rev-vdW-DF2 gives Rh(Me-amd)(CO)2 adsorbed on Rh(111) precovered with 6.4 CH3 per nm² (1.57 nm² cell, Me-amd: N,N'-dimethylacetamidinate) a d_min(Rh_ads-Rh_surf) of 2.63 angstrom, a shortest C-Rh distance (adsorbate C, surface Rh) of 1.91 angstrom, a r_max(Rh–N), adsorbate-internal bonds of 2.12 angstrom, a r_max(C–N), adsorbate-internal bonds of 1.45 angstrom, a r_max(Rh–C), adsorbate-internal bonds of 2.51 angstrom and a C-C bond length of the adsorbed species of 1.50 angstrom.